Simulation summary

formula & symmetry & functional & optical refractive index & birefringence δ \\
\hline
HfBa$_2$O$_4$ & Pnma & r²SCAN, of the electrons alone, at long wavelengths & 1.771 & 0.042 \\